First-principles data

r2SCAN predicts that the a fault with a vector of about [0.6 -0.7 0.5], which began as the Ir-rich antiphase boundary on (2 1 0) with displacement vector 1/2[1 -1 1] in CsCl-type IrAl (remark: it slid to another displacement vector as it relaxed) has an excess volume per area (against the perfect crystal with as many atoms) of 0.32 Å, a minimum Al–Al separation of 2.75 Å, a shortest Al–Ir interatomic distance of 2.53 Å and a minimum Ir–Ir separation of 2.83 Å.